Computed values

crystal & space group & functional & result \\
\hline
Cu$_2$NaP$_2$Sr & P$\bar{6}$m2 & phonons alone in r2SCAN, at 300 K & mean free path of electrons at 300 K in r2SCAN 14.9 nm \\
InLuNi$_2$ & Fm$\bar{3}$m & r²SCAN & density 10.52 g/cm³; energy above competing phases 54 meV/atom; cohesive energy 4.42 eV/atom; states at Fermi level 0.58 per eV per atom \\
H$_4$Li$_3$Pt$_3$ & Pmmm & r²SCAN & phonon-limited resistivity at 300 K along the best direction in r2SCAN 1.79 μΩ cm; ratio of the highest to the lowest resistivity by direction in r2SCAN 5.35; phonon-limited resistivity at 77 K by Ziman's formula in r2SCAN 0.36 μΩ cm; rise of the phonon-limited resistivity with temperature at 300 K in r2SCAN 0.531 % per K; Drude lifetime of the electrons at 300 K in r2SCAN 24.5 fs; plasma energy in r2SCAN 7.69 eV \\
Ag$_2$I$_4$Sr & I422 & HSE & computed band gap 3.46 eV \\
BrCl$_3$ & P2$_1$ & HSE06+D3 & formation energy 0.02 eV per atom \\
perovskite CaH$_3$Pd & - & PBEsol, quasi-harmonic to first order & mean linear thermal expansion at 300 K by PBEsol 11.3 10⁻⁶/K; mean linear thermal expansion from 300 to 1000 K by PBEsol 15.3 10⁻⁶/K; mean Grüneisen parameter at 300 K by PBEsol 1.27 \\
Ge$_2$PbSe$_3$ & Ama2 & r2SCAN+rVV10 & volume 25.3 Å³ per atom \\
ClINbS$_2$ & C2/m & derived from perturbation theory for the dielectric response (r2SCAN) & birefringence within the layers 0.258 \\